First-principles data

| Crystal | Symmetry | Theory | Frequency of the highest polar LO mode [cm⁻¹] |
|---|---|---|---|
| Sc2S3 | R-3, rhombohedral | r²SCAN | 407 |